{"compound": "tetragonal Cs2CuGaBi2", "space_group": "P42/m", "method": "r2SCAN", "crystal density [g/cm3]": 5.62, "energy above the convex hull of competing phases [meV per atom]": 140, "crystal binding energy relative to isolated atoms [eV per atom]": 2.38}
{"compound": "trigonal Sn3Te2Se", "space_group": "P-3m1", "method": "r²SCAN+rVV10", "net magnetic moment μ [μB/atom]": 0.00}
{"compound": "tetragonal Nb5Tl2Te2", "space_group": "I4/mmm", "method": "r²SCAN+rVV10, with faces that a learned potential relaxed and DFT didn't", "E_form of a 5 nm particle from MLFF-relaxed slabs not re-relaxed in DFT [eV per atom]": -0.021}
{"compound": "Li2Ca2MgSn2Te6", "space_group": "R3m", "system": "interstitial H", "method": "r²SCAN, against HSE06's band edges", "donor CTL below the CB minimum [eV]": 0.85, "depth of the deepest CTL from the closest band edge [eV]": 0.41, "acceptor level position above Ev [eV]": 0.41, "E_f(H_i⁺, EF = E_VBM) [eV]": 1.27}
{"compound": "tetragonal CoBe12", "space_group": "I4/mmm", "method": "r2SCAN", "shear modulus [GPa]": 120, "elastic modulus (E) [GPa]": 277}
{"compound": "monoclinic HfTi2N3", "space_group": "C2/m", "method": "r2SCAN", "formation energy from the elements [eV per atom]": -1.90}
{"compound": "orthorhombic Nd3SiTe2", "space_group": "Immm", "method": "r²SCAN+rVV10", "remark": "4f moments left out", "net magnetic moment μ [μB/atom]": 0.00}
{"compound": "tetragonal Cr4GaB4", "space_group": "P-4m2", "method": "r2SCAN", "maximum magnetic moment on an individual atom [Bohr magnetons]": 1.05, "magnetisation μ0M [T]": 0.00, "modulus of the electron spin polarization P(EF) [%]": 0.00, "energy by which FM order is favored over the best competing order [meV per magnetic atom]": -16}
{"compound": "cubic KBaScWO6", "space_group": "F-43m", "system": "(1 1 0) surface plane", "method": "r2SCAN", "specific surface energy [J m⁻²]": 1.22}
{"compound": "Cu13O12(O2)", "space_group": "P-1", "method": "r²SCAN+U+rVV10", "maximum magnetic moment on an individual atom [Bohr magnetons]": 0.65, "magnetisation μ0M [T]": 0.00, "energy by which FM order is favored over the best competing order [meV per magnetic atom]": -57}
{"compound": "triclinic CsSnTe2", "space_group": "P-1", "method": "r²SCAN+rVV10", "B0 [GPa]": 12}
{"compound": "monoclinic PtCu2", "space_group": "P2/m", "method": "r2SCAN", "formation energy from the elements [eV per atom]": -0.14}